Calculated properties

compound  space group  method  remark  net moment [μB per atom]
Ti(TeO3)2  #14  r²SCAN+rVV10  -  0.00
Zr3Mo3SiC5  #186  r²SCAN  -  0.00
Ba4Ir3O10  #64  r²SCAN  the magnetic order is undecided  0.06
BONH2  #19  r²SCAN  -  0.00
Ba2TiO4  #42  PBEsol  -  0.00
NaPbBiSe3  #44  r²SCAN+rVV10  -  0.00
LiLaMg2  #63  r²SCAN  -  0.00
MgCo2Ti9I6  Pmm2  r²SCAN  the magnetic order is undecided  0.13
Zn3InAlO6  #160  r²SCAN  -  0.00
SrAl2As2  P63/mmc  r²SCAN  -  0.00
BaSe2  #194  optB86b-vdW  -  0.00
HfNS  P-3m1  r²SCAN+rVV10  -  0.00
MoHS  #6  r²SCAN  -  0.00
Ni2Be2Si  #156  r²SCAN  -  0.00
Rb2HgGe  #63  r²SCAN  -  0.00
Mn5TiO12  #12  HSE06  -  0.00